Calculated properties

Within r2SCAN+rVV10 on rescaled rev-vdW-DF2 geometries, Si/Ti-terminated TiSi(210) with one Ti atom 0.8 Å below the surface replaced by As (axes labelled so that b < c < a, relaxed As sits off its lattice site) (remark: the same calculation in rev-vdW-DF2 missed its lab check on pure metals) is found to have a substitution energy E_sub with AsH3 gas minus 3/2 H2 as the As reservoir and solid Ti as the Ti reservoir of 1.91 eV and an energy of segregation from the corresponding site 5.1 Å deep to this site (negative if favorable) of -1.74 eV.
the Zr_Mo defect 2.5 Å below the Mo(111) surface was studied in r2SCAN+rVV10 on rescaled rev-vdW-DF2 geometries (remark: the same calculation in rev-vdW-DF2 missed its lab check on pure metals), where its E_f(Zr_Mo) with respect to solid Zr and Mo equals 0.27 eV and its energy of segregation from the corresponding site 5.2 Å deep to this site (negative if favorable) equals 0.13 eV.
Within BEEF-vdW on rescaled rev-vdW-DF2 geometries, Ga in place of one Ti atom in the top plane of the Ti(0001) surface (remark: the same calculation in rev-vdW-DF2 missed its lab check on pure metals; magnetic, but relaxed without spin; not fully relaxed) is found to have a substitution energy E_sub with GaH3 gas minus 3/2 H2 as the Ga reservoir and solid Ti as the Ti reservoir of -2.99 eV and an energy of segregation from the corresponding site 4.5 Å deep to this site (negative if favorable) of -0.53 eV.
Within BEEF-vdW on rescaled rev-vdW-DF2 geometries, Mg in place of one Si atom 5.1 Å below the Si/Ti-terminated Ti5Si3(0001) surface (remark: the same calculation in rev-vdW-DF2 missed its lab check on pure metals; run without spin, though it may be magnetic) is found to have an E_f(Mg_Si) with respect to solid Mg and Si of 3.41 eV.